{"compound": "Ta₂MnBa₃O₉", "space_group": "#164", "method": "r²SCAN+U", "electron effective mass m* [m₀]": 1.10}